Crystal	Symmetry	System	Method	Remark	Result	experimental value
BeCd2SSe2	Cm	-	PET-OMat-S+D3(BJ) (machine-learned potential)	-	min. optical phonon freq. at Γ (imag. as negative) 45.46 cm⁻¹	-
TeAsI	P3m1, no. 156	-	rev-vdW-DF2	-	min. optical phonon freq. at Γ (imag. as negative) 71.66 cm⁻¹	-
Cd2Hg3S2Te3	Imm2, no. 44	-	PET-OMat-S (machine-learned potential)	-	min. optical phonon freq. at Γ (imag. as negative) -61.98 cm⁻¹	-
CrRh2	Pnma, no. 62	-	PBEsol	-	min. optical phonon freq. at Γ (imag. as negative) 114.7 cm⁻¹	-
CaLaSeS	P4mm, no. 99	-	SevenNet-0 (machine-learned potential)	-	min. optical phonon freq. at Γ (imag. as negative) 37.51 cm⁻¹	-
RaSr4O5	C2/m, no. 12	-	PET-MAD-S 1.6 (machine-learned potential)	-	min. optical phonon freq. at Γ (imag. as negative) 59.68 cm⁻¹	-
CrPt6P	P4/mmm, no. 123	-	MACE-MPA-0 (machine-learned potential)	-	min. optical phonon freq. at Γ (imag. as negative) -204.9 cm⁻¹	-
V3Ta2Al	P4/mmm	-	HSE06	-	min. optical phonon freq. at Γ (imag. as negative) 74.70 cm⁻¹	-
CO2	Pa-3	-	SevenNet-l3i5+D3(BJ) (machine-learned potential)	-	min. optical phonon freq. at Γ (imag. as negative) 51.08 cm⁻¹	-
WAg2Co	Cmcm, no. 63	-	MACE-MPA-0 (machine-learned potential)	-	min. optical phonon freq. at Γ (imag. as negative) -77.30 cm⁻¹	-
FePdNi	C2/m	-	EAM (force field)	doubtful: it relaxed to a cell whose proportions differ from the given one's by over 8%	min. optical phonon freq. at Γ (imag. as negative) 116.7 cm⁻¹	-
MnCoPt2Ni2	P2/m, no. 10	-	PBEsol	-	min. optical phonon freq. at Γ (imag. as negative) 71.74 cm⁻¹	-
C8H20AsLiO4	C2/c, no. 15	under 9 GPa	SevenNet-l3i5+D3(BJ) (machine-learned potential)	doubtful: it relaxed to a cell whose proportions differ from the given one's by over 8%	min. optical phonon freq. at Γ (imag. as negative) 27.11 cm⁻¹	-
C12H8AgN5O3	C2, no. 5	under 4 GPa	r²SCAN+D3(BJ)	-	min. optical phonon freq. at Γ (imag. as negative) 21.32 cm⁻¹	-
Ta2NbSe4	Pm	-	PET-MAD-S 1.6 (machine-learned potential)	-	min. optical phonon freq. at Γ (imag. as negative) 59.94 cm⁻¹	-
Si2H2Cl4	P2_1/c, no. 14	-	rVV10	-	min. optical phonon freq. at Γ (imag. as negative) 35.99 cm⁻¹	-
Fe6NO	R-3, no. 148	-	PBEsol	-	min. optical phonon freq. at Γ (imag. as negative) 135.0 cm⁻¹	-
LaSeBr	Pnma	-	MACE-MPA-0 (machine-learned potential)	-	min. optical phonon freq. at Γ (imag. as negative) 21.34 cm⁻¹	-
TaAlSi	P3_112, no. 151	-	HSE06	-	min. optical phonon freq. at Γ (imag. as negative) 92.17 cm⁻¹	-
MgZn3Se4	P3m1	-	PET-OMat-S (machine-learned potential)	-	min. optical phonon freq. at Γ (imag. as negative) 40.53 cm⁻¹	-
ordered Sn0.25Ge0.375Si0.375	Amm2, no. 38	-	SevenNet-l3i5 (machine-learned potential)	-	min. optical phonon freq. at Γ (imag. as negative) 65.74 cm⁻¹	-
Hg2STe	R3m	-	Stillinger-Weber (force field)	-	min. optical phonon freq. at Γ (imag. as negative) 45.12 cm⁻¹	-
Nb4Ni3Rh	Pmmm	-	PET-OMat-S (machine-learned potential)	-	min. optical phonon freq. at Γ (imag. as negative) 88.76 cm⁻¹	-
C5H8N4O4	Cc, no. 9	-	SevenNet-0+D3(BJ) (machine-learned potential)	-	min. optical phonon freq. at Γ (imag. as negative) 65.92 cm⁻¹	-
BaTiP2	R-3m	-	PET-MAD-S 1.6 (machine-learned potential)	-	min. optical phonon freq. at Γ (imag. as negative) 103.9 cm⁻¹	-
C7H4F2Se	P2_1/m, no. 11	under 1 GPa	r²SCAN+D3(BJ)	doubtful: the cell isn't fully relaxed	min. optical phonon freq. at Γ (imag. as negative) 26.77 cm⁻¹	-
Ru3Ge	Fm-3m	-	r2SCAN	doubtful	min. optical phonon freq. at Γ (imag. as negative) 174.2 cm⁻¹	-
Pt4Co4Ga	I4/mmm, no. 139	-	MACE-MPA-0 (machine-learned potential)	-	min. optical phonon freq. at Γ (imag. as negative) 89.64 cm⁻¹	-
3C-silicon carbide	-	(111) in-plane biaxial strain of -1%	PBEsol	-	min. optical phonon freq. at Γ (imag. as negative) 797.0 cm⁻¹; average ε∞ 6.998; orientationally averaged refractive index in the long-wavelength limit 2.645; optical anisotropy Δn (ne − no) 0.017	unstrained SiC (3C, F-43m): electronic permittivity = 6.52 (index squared extrapolated to zero photon energy, refractive index extrapolation); unstrained SiC (phase not stated): size of the birefringence = 0.043 (visible); unstrained SiC (β (zincblende), F-43m): refractive index = 2.63 (at 671 nm, lithium light)
BAl3SbAs3	P3m1	-	PET-OMat-S (machine-learned potential)	-	min. optical phonon freq. at Γ (imag. as negative) 44.49 cm⁻¹	-
LiZrRhSi	F-43m, no. 216	-	WC	-	min. optical phonon freq. at Γ (imag. as negative) 207.0 cm⁻¹	-
Ta2WCo5Ni4	Pmm2, no. 25	-	SevenNet-l3i5 (machine-learned potential)	-	min. optical phonon freq. at Γ (imag. as negative) 72.04 cm⁻¹	-